We ran HSE06 on cobalt incorporated on the tin sublattice in rutile SnO2 in P42/mnm (most favourable atomic arrangement for each defect charge) (remark: the supercell may bias an open shell's anisotropy; not checked against measurements) and found that its slope of the formation energy with tensile biaxial strain in the (001) plane (charge 0) is 153 meV/% and its slope of the formation energy with tensile strain under uniaxial stress along [100] (charge 0) is 32 meV/%.

We ran DD-r2SCAN on hafnium incorporated on the aluminum sublattice neighboring a vacancy on the aluminum sublattice in theta-Al2O3 (most favourable atomic arrangement for each defect charge) (remark: the supercell may bias an open shell's anisotropy; not checked against measurements) and found that its slope of the formation energy with tensile biaxial strain in the (001) plane (charge -1, Fermi level at the valence band top) is 4 meV/% and its slope of the formation energy with tensile strain under uniaxial stress along [100] (charge -1, Fermi level at the valence band top) is -90 meV/%.

When aluminum incorporated on the silicon sublattice neighboring magnesium incorporated on the silicon sublattice in quartz (SiO2) in P3221 (most favourable atomic arrangement for each defect charge) is calculated with DD-r2SCAN (remark: the pair may not be bound; the supercell may bias an open shell's anisotropy; not checked against measurements), the slope of the formation energy with tensile biaxial strain in the (001) plane (charge -2, Fermi level at the valence band top) is -126 meV/%, the slope of the formation energy with tensile strain under uniaxial stress along [100] (charge -2, Fermi level at the valence band top, minimum over orientations) is -81 meV/% and the slope of the formation energy with tensile strain under uniaxial stress along [100] (charge -2, Fermi level at the valence band top, maximum over orientations) is -25 meV/%.

When B on Si's site next to Mg on Si's site in β-Si3N4 in P63/m (in its lowest form at each charge) is calculated with DD-r2SCAN (remark: the supercell may bias an open shell's anisotropy; not checked against measurements), the slope of the formation energy with tensile biaxial strain in the (001) plane (charge 0) is -331 meV/%, the slope of the formation energy with tensile strain under uniaxial stress along [100] (charge 0, minimum over orientations) is -140 meV/% and the slope of the formation energy with tensile strain under uniaxial stress along [100] (charge 0, maximum over orientations) is -24 meV/%.

We ran DD-r2SCAN on carbon incorporated on the oxygen sublattice neighboring tantalum incorporated on the hafnium sublattice in m-HfO2 (most favourable atomic arrangement for each defect charge) (remark: the supercell may bias an open shell's anisotropy; not checked against measurements) and found that its slope of the formation energy with tensile biaxial strain in the (001) plane (charge +2, Fermi level at the valence band top) is 9 meV/% and its slope of the formation energy with tensile strain under uniaxial stress along [100] (charge +2, Fermi level at the valence band top) is 50 meV/%.

We ran DD-r2SCAN on titanium incorporated on the gallium sublattice neighboring a vacancy on the gallium sublattice in β-Ga2O3 in C2/m (most favourable atomic arrangement for each defect charge) (remark: the spin is unsure; the supercell may bias an open shell's anisotropy; not checked against measurements) and found that its slope of the formation energy with tensile biaxial strain in the (001) plane (charge +1, Fermi level at the valence band top) is 76 meV/% and its slope of the formation energy with tensile strain under uniaxial stress along [100] (charge +1, Fermi level at the valence band top) is -26 meV/%.

When vanadium incorporated on the hafnium sublattice in zircon-type HfSiO4 (most favourable atomic arrangement for each defect charge) is calculated with DD-r2SCAN (remark: the supercell may bias an open shell's anisotropy; not checked against measurements), the slope of the formation energy with tensile biaxial strain in the (001) plane (charge 0) is 147 meV/% and the slope of the formation energy with tensile strain under uniaxial stress along [100] (charge 0) is 70 meV/%.